Simulation summary

r2SCAN+rVV10 gives the etch step *Zn + *OH + HBr(g) → *Zn-Br + H2O(g) (HBr turning OH into H2O, with its Br going to Zn; once the site has reacted with 1 HBr) on clean a-InGaZnO4 (lateral cell area of 1.16 nm²) (remark: one patch of a glass that a learned potential made) a length of the new Zn-Br bond in the product of 2.47 Å.